At the LAK level, CoPd (R-3m, #166) (+2% uniaxial strain along [0001]) shows a calculated band gap of 0.00 eV. Experiment gives unstrained Pd0.5Co0.5 (alloy) a band gap of 0 eV (metallic, no gap).